Simulation summary

CdGa4As4S [R3m] / the RPA on the bulk modulus (on r2SCAN's orbitals) / RPA bulk modulus 71.7 GPa